Calculated properties

Q: What does r²SCAN give for Sn2Fe3 [R-3m] (biaxial ε∥ = -3%, (0001) plane)?
A: The electronic density of states near the Fermi level (within about 0.2 eV) is 0.462 states/eV per atom, the spin polarisation in the vicinity of the Fermi level is -21.59 % and the largest single-site spin moment (m_max) is 2.343 μ_B.
In experiments on unstrained Sn2Fe3 (rhombohedral, R-3m), the ordered moment is 2.02 μB (for Fe, 4.2 K).

Task: estimate the LDA result for Ge2Cd2STe3 [P4/mmm].
Answer: electronic density of states near the Fermi level (within about 0.2 eV) 0.257 states/eV per atom